First-principles data

- Cl solute atom in the [001]-tilt Σ5 (210) symmetric grain boundary of bcc W, areal solute density 1/0.90 nm⁻²: DFT-PBEsol (remark: the same calculation in r2SCAN missed its lab check) segregation energy from a substitutional site in bulk W (negative if bound) (most stable site) -2.93 eV